1. CaMgAg4Si2S8 (Amm2): PET-OMat-S (machine-learned potential) (remark: without LO-TO splitting) highest-frequency Γ mode without LO–TO splitting 503 cm^-1
2. YZnPb (P63/mmc): PET-OMAD-S (machine-learned potential) (remark: without LO-TO splitting) highest-frequency Γ mode without LO–TO splitting 190 cm^-1
3. Hf3Mn2Ag (P4/mmm): SevenNet-l3i5 (machine-learned potential) (remark: without LO-TO splitting) highest-frequency Γ mode without LO–TO splitting 226 cm^-1
4. ordered In0.25Al0.75S (P6_3mc): MACE-MPA-0+D3(BJ) (machine-learned potential) (remark: without LO-TO splitting) highest-frequency Γ mode without LO–TO splitting 394 cm^-1